{"compound": "trigonal K3Zn2SnF9", "space_group": "P-3m1, No. 164", "method": "HSE06", "theoretical band gap [eV]": 4.50}